Within LAK, Pb2HfZr5O14 (space group Pm) (remark: doubtful: it includes the strain energy of another functional's geometry) is found to have an energy of mixing from PbZr3O7 and PbHf3O7 in the P21/m structure of 0.772 meV/atom.